Simulation summary

Task: estimate the r2SCAN meta-GGA result for the Zr–Ga complex (Zr_Al–Ga_Al) in α-alumina (net charge -1 e) (remark: such values missed their lab check, which had only other elements).
Answer: initial-state Al 2p binding-energy shift from the perfect crystal (mean over 2 atoms 2.9 Å from the defect's centre) -0.46 eV and initial-state Al 2p binding-energy shift from the perfect crystal (mean over 3 atoms 3.1 Å from the defect's centre) -0.65 eV